| compound | space group | case | functional | remark | result |
|---|---|---|---|---|---|
| the reaction Ni(cyclo[C(CHCH3)CHCHCHCH])* → Ni* + cyclo[C(CHCH3)CHCHCHCH]* on NiSi2(111) | - | - | non-spin-polarized r²SCAN+rVV10//rev-vdW-DF2 in VASP | the same calculation in rev-vdW-DF2 missed its lab check; these minima needn't be the lowest | Ea,fwd (from the adjacent pre-TS minimum) 0.067 eV; reverse activation barrier from the local minimum immediately after the transition state 0.142 eV |
| zinc-blende InAs | - | In-site Zn, growth conditions chosen to minimise the dopant's formation energy, chemical potentials of -0.2 eV (Zn) and -0.52 eV (In) referenced to the elements | r²SCAN+rVV10 with HSE06 band edges | not checked against measurements | ΔEf(q = -1) with the Fermi energy at the VBM 0.60 eV; defect formation enthalpy with the Fermi energy at midgap 0.39 eV |
| Al3Ni | Pnma | jump of one host Al atom into a neighboring Al vacancy, 2.78 Å jump with fractional vector 0.16, 0.19, 0.45, from the 4c Al site to the 8d Al site | PBEsol + a wind-force scattering model | the same calculation in r2SCAN missed its lab check; its sign is often wrong in transition metals | wind effective charge–resistivity product K for current along the hop direction (negative if the atom is pushed with the electrons) -130 μΩ cm |
| aqueous cleavage of the Al-O bond of Al(OH)2(H2O)-OAl(OH)2(H2O) (a cluster model of Al2O3) by oxalic acid | - | 3 extra explicit H2O, [etchant] = 1 M, incoming ligand coordinates to the metal first | LC-ωPBE-D3(BJ)/SMD//B3LYP-D4 | this method missed its lab check; no saddle was found, so a constrained structure stands in for it; includes the metal's uptake of water; the metal may hold too few waters; forms with a further bridge, which can be much lower, were left out | Gibbs energy at 25 °C of the second transition state, where the aluminum–oxygen bond forms, referenced to infinitely separated reactants -18.2 kJ/mol |